Crystal	Space group	System	Functional	Remark	Result
Mg$_{5}$ZnS$_{2}$Te$_{4}$	Cm	-	DFT-PBEsol	-	hole effective mass m$_{h}$* harmonically averaged over directions 0.688 mₑ; Voigt–Reuss–Hill shear modulus 14.80 GPa; isotropic Young's modulus in the Voigt–Reuss–Hill (VRH) scheme 39.88 GPa; highest Γ-point phonon frequency of the simulation cell 334.5 1/cm; enthalpy of mixing ΔH$_{mix}$ from the Imm2 end members Zn$_{3}$STe$_{2}$ and Mg$_{3}$STe$_{2}$ 20.05 meV per atom; ν (Hill average) 0.347
V$_{2}$S$_{3}$Te	P3m1	-	OFR2	doubtful: it includes the strain energy of another functional's geometry	formation energy per atom -0.8 eV per atom
Ge$_{3}$Si$_{2}$C	I$\bar{4}$m2	+1% biaxial strain in the (001) plane, other dimensions held	DFT (LDA)	-	near-Fermi-level density of states (DOS, window half-width ≈ 0.2 eV) 0.041 states/eV per atom
GaAl$_{3}$As$_{3}$Sb	P3m1	-2.4% biaxial strain in the (0001) plane	DFT-HSE06	-	calculated band gap 1.0 eV
WRu3Ge4	R3	-	DFT-HSE06	-	bulk modulus B$_{0}$ 205 GPa
Y-Sc-Pd-Cu compound YScPdCu	Amm2	-	DFT-r2SCAN	-	V/N 20 Å³ per atom
Ni-Cu-Sn compound Ni$_{2}$Cu$_{2}$Sn	I4mm	-	DFT-r2SCAN	-	formation energy per atom 0.1 eV per atom
Te5Se3O16	Pm	-	DD-r²SCANH	-	calculated band gap 5.4 eV
barium yttrium zirconium oxide (Ba$_{2}$YZrO$_{6}$)	C2/m	+2.4% biaxial strain in the (001) plane	DFT-r2SCAN	-	longest Zr–X distance (X = first-shell neighbor) 2.111 Å; lattice strain Δd/d$_{0}$ of the (001) planes -1.955 %
RbY2InS4	P-6m2	+2% biaxial strain in the (11-20) plane, other dimensions held	DD-RSH-CAM	-	calculated lowest direct bandgap 3.413 eV
Cd2MgS2Te	P3m1	-	MS1	-	hole effective mass m$_{h}$* harmonically averaged over directions 0.295 mₑ
Ga$_{2}$PN	Pmc2$_{1}$	-	DFT-r2SCAN	-	mass density 4.976 g/cm³; avg. NN distance r$_{NN}$ 2.071 Å; mean N–neighbor distance (4 nearest neighbors) 2.007 Å; mean P–neighbor distance (4 nearest neighbors) 2.320 Å
Rh-Pt-Ni-Al compound RhPtNiAl$_{3}$	P3m1	-4.5% biaxial strain in the (0001) plane, other dimensions held	DFT-PBEsol	-	near-Fermi-level density of states (DOS, window half-width ≈ 0.2 eV) 0.479 states/eV per atom; unscreened plasma energy averaged over polarisation directions 6.378 eV; bare in-plane plasma frequency ω$_{p}$,ab 6.325 eV; Drude ħω_p (c-axis component) 6.483 eV; direction-averaged ρλ 8.541 10⁻¹⁶ Ω m²; ρ$_{0λ}$ within the basal plane 8.783 10⁻¹⁶ Ω m²
CaAg2In	Fm-3m	-	DFT-PBEsol	doubtful	⟨v$_{F}$⟩ 8.046 10⁵ m/s
AgAlTe2	Pmn21	+1.6% biaxial strain in the (100) plane, other dimensions held	DFT (LDA)	-	near-Fermi-level density of states (DOS, window half-width ≈ 0.2 eV) 0.030 states/eV per atom; ΔE vs. the undeformed cell 5.154 meV per atom; average in-plane stress (σ$_{xx}$ + σ$_{yy}$)/2 (tensile > 0) 1.714 GPa
aluminum tin sulfide (AlSnS$_{2}$)	R$\bar{3}$m	-	PET-OMAD-S (machine-learned potential)	-	elastic stiffness coefficient c$_{11}$ 103.9 GPa; elastic stiffness coefficient c$_{12}$ 49.51 GPa; elastic stiffness coefficient c$_{13}$ 22.00 GPa; elastic stiffness coefficient c$_{33}$ 218.4 GPa; elastic stiffness coefficient c$_{44}$ -24.51 GPa
potassium indium oxide (KInO$_{2}$)	P6$_{3}$/mmc	-	MACE-MPA-0 (machine-learned potential)	-	V/N 15 Å³ per atom
cesium potassium gold phosphide (CsKAuP)	P2$_{1}$/m	-	DFT-PBEsol	-	lowest zone-center optical phonon frequency (negative if imaginary) 34.72 1/cm
Au-Pd compound AuPd	P$\bar{6}$m2	-	SCAN+rVV10	-	near-Fermi-level density of states (DOS, window half-width ≈ 0.2 eV) 0.597 states/eV per atom; ⟨v$_{F}$⟩ 5.413 10⁵ m/s
Sc-Ru-Al-Sn compound Sc$_{3}$RuAl$_{3}$Sn$_{2}$	P$\bar{6}$2m	-	DFT-PBEsol	-	lowest zone-center optical phonon frequency (negative if imaginary) 115.5 1/cm
Cd$_{4}$Hg$_{2}$Se$_{2}$TeS$_{3}$	C2	at 2 GPa	Stillinger-Weber (force field)	-	V/N 26 Å³ per atom
Ti2VCN2	Cm	-	PET-OMat-S (machine-learned potential)	-	lowest zone-center optical phonon frequency (negative if imaginary) 231.0 1/cm
Ti-V-Mo compound TiVMo$_{6}$	P4/mmm	-	AM05	-	near-Fermi-level density of states (DOS, window half-width ≈ 0.2 eV) 0.595 states/eV per atom
MgCd$_{2}$PbSSe$_{3}$	Pm	-	DFT (LDA)	-	lowest zone-center optical phonon frequency (negative if imaginary) 24.95 1/cm